Within DFT (r2SCAN), C40 TiSi2 (P6_222) is found to have a shear modulus of 129 GPa and an elastic modulus of 301 GPa. In the lab, TiSi2 (Fddd) shows a shear modulus of 115 GPa and a Young's modulus of 258.9 GPa (293 K).
diopside-type CaMgGe2O6 was studied in DFT (r2SCAN), where its bulk modulus equals 106 GPa.
triclinic CaSn2F6 (P-1) was studied in r²SCAN+rVV10, where its shear modulus equals 17 GPa and its elastic modulus equals 42 GPa.
Interstitial Co in AlTaO4 (Pbcn) was studied in r²SCAN, against HSE06's band edges, where its depth of the defect's deepest level from the nearer band edge equals 2.22 eV.
Within DFT (r2SCAN), a trigonal K2Cd3GeP4(02-21) slab (P-3m1) is found to have a surface formation energy of 0.32 J m⁻².
Within RPBE, an orthorhombic Sc3InS(201) slab (Pnma) is found to have a RPBE E_ads(H2, molecular) of -0.20 eV.
Within r²SCAN+rVV10, Y6SbS4 (Cmcm) is found to have a shear modulus of 44 GPa and an elastic modulus of 114 GPa.
Within r²SCAN+rVV10, against HSE06's band edges, fluorine in an interstitial position in tetragonal Al2BiP (I-42d) is found to have a donor ionisation energy (E_C − E_D) of 1.08 eV, an acceptor ionization energy of 0.38 eV and a depth of the defect's deepest level from the nearer band edge of 0.38 eV.